First-principles data

La2CoSn [R3m], +0.8% biaxial strain in the (11-20) plane
functional: r2SCAN
remark: without LO-TO splitting
highest-frequency Γ mode without LO–TO splitting: 182 cm-1

SnSe [P3m1], -2.4% biaxial strain in the (0001) plane
functional: rVV10
remark: doubtful: it relaxed to a cell whose proportions differ from the given one's by over 8%; without LO-TO splitting
highest-frequency Γ mode without LO–TO splitting: 174 cm-1

SnSe2 [Pbcn]
functional: r2SCAN
remark: without LO-TO splitting
highest-frequency Γ mode without LO–TO splitting: 208 cm-1

KMg4As3 [R-3m], on the lattice of KMg4Sb3
functional: PBEsol+D3
remark: without LO-TO splitting
highest-frequency Γ mode without LO–TO splitting: 330 cm-1

NbMoSeTe3 [P3m1], +1.5% biaxial strain in the (0001) plane
functional: rVV10
remark: without LO-TO splitting
highest-frequency Γ mode without LO–TO splitting: 257 cm-1

Pt5Al [P4/mmm]
functional: LDA
remark: without LO-TO splitting
highest-frequency Γ mode without LO–TO splitting: 357 cm-1

Au2BrI [P-421m], -1% uniaxial strain along [110]
functional: HSE06+D3(BJ)
remark: without LO-TO splitting
highest-frequency Γ mode without LO–TO splitting: 239 cm-1

CsH2I [Pmmn]
functional: rVV10
remark: without LO-TO splitting
highest-frequency Γ mode without LO–TO splitting: 4210 cm-1

HfNbSe3Te [P3m1]
functional: rVV10
remark: without LO-TO splitting
highest-frequency Γ mode without LO–TO splitting: 263 cm-1

ReRuRhGe [F-43m]
functional: MACE-MPA-0 (machine-learned potential)
remark: without LO-TO splitting
highest-frequency Γ mode without LO–TO splitting: 145 cm-1

Y2SeO5 [Aem2]
functional: HSE06+D3(BJ)
remark: without LO-TO splitting
highest-frequency Γ mode without LO–TO splitting: 869 cm-1

rhombohedral Bi [R-3m]
functional: HSE12s
remark: without LO-TO splitting
highest-frequency Γ mode without LO–TO splitting: 117 cm-1
experiment: highest zone-centre phonon = 96.7 cm⁻¹ (A7, A1g mode, pump-probe coherent phonon)

Al4N3P [Pmm2]
functional: HSEsol
remark: without LO-TO splitting
highest-frequency Γ mode without LO–TO splitting: 715 cm-1

MnIn [P4/mmm]
functional: PBEsol
remark: without LO-TO splitting
highest-frequency Γ mode without LO–TO splitting: 226 cm-1

CuPbBi [F-43m], at 3 GPa
functional: SG4
remark: without LO-TO splitting
highest-frequency Γ mode without LO–TO splitting: 120 cm-1

NiAu4Ag [P4/mmm], +1.5% shear strain between [100] and [001]
functional: EAM (force field)
remark: without LO-TO splitting
highest-frequency Γ mode without LO–TO splitting: 193 cm-1

FeB-type HfSi [Pnma]
functional: PET-MAD-S 1.6 (machine-learned potential)
remark: without LO-TO splitting
highest-frequency Γ mode without LO–TO splitting: 416 cm-1

AlNbO4 [F-43m]
functional: MACE-MPA-0 (machine-learned potential)
remark: without LO-TO splitting
highest-frequency Γ mode without LO–TO splitting: 939 cm-1

CoSn2 [Fm-3m], +1% biaxial strain in the (001) plane, other dimensions held
functional: HSE06
remark: without LO-TO splitting
highest-frequency Γ mode without LO–TO splitting: 185 cm-1

Ga6NP2As3 [P3m1]
functional: r2SCAN
remark: without LO-TO splitting
highest-frequency Γ mode without LO–TO splitting: 588 cm-1

Hg2Zn3S2Te3 [R3m], -0.5% biaxial strain in the (10-10) plane
functional: PBEsol
remark: without LO-TO splitting
highest-frequency Γ mode without LO–TO splitting: 315 cm-1

CdZn2In2O6 [R3m]
functional: HSE06
remark: without LO-TO splitting
highest-frequency Γ mode without LO–TO splitting: 672 cm-1

Pt3PdSi2 [Cm]
functional: PBEsol
remark: without LO-TO splitting
highest-frequency Γ mode without LO–TO splitting: 369 cm-1

CaCu4In [F-43m], -0.75% uniaxial strain along [001]
functional: r2SCAN
remark: without LO-TO splitting
highest-frequency Γ mode without LO–TO splitting: 250 cm-1